First-principles data

PBEsol ΔSCF on r2SCAN+rVV10 geometries gives a surface Hf atom (bonded to 4 O and 2 F, and to F of the adsorbate; 0.9 Å below the adsorbate-free surface's top heavy atom) beside intact adsorbed SiF4 on F-terminated monoclinic HfO2(001) (7.6 bridging F/nm²) (adsorbed at a surface density of 0.95 × 10¹⁴ per cm²) (remark: its lab check passed, but had no case like this; one of several forms of this termination; the surface is metastable, as it has a lower form; its calibration, in a metal, may not carry over; at best metastable, as a reacted form is lower; less sure for a transition metal in a compound) a Hf 4f7/2 BE (vs. E_vac of the adsorbate-free surface, one-point calibration to experiment) of 22.54 eV.